Simulation summary

Calculations on a neutral As atom on Ge's site in 2×1-reconstructed clean Ge(001) surface at −3.0% biaxial in-plane strain (in-plane supercell area 1.20 nm²) with r²SCAN+rVV10 yield a mean length of the As atom's bonds to the host (in the sixth atomic layer) of 2.47 Å and a mean length of the As atom's bonds to the host (in the ninth atomic layer) of 2.46 Å.
Calculations on an isolated system of one neutral sulfur atom and one neutral scandium atom (lowest electronic state found, head-on collision, vs. center-of-mass energy) with scalar-relativistic PBE0 (remark: not checked against measurements) yield a distance of closest approach (at 1000 eV) of 0.4529 Å and a distance of closest approach (at 3000 eV) of 0.2949 Å.